Simulation summary

r2SCAN-D4//ωB97X-D3(BJ) predicts that the gas-phase ion-pair formation e⁻ + In(C5Me5)Me → In(C5Me5)⁺ + CH3⁻ + e⁻ (remark: not checked against measurements) has a thermochemical threshold energy at 0 K of 7.18 eV.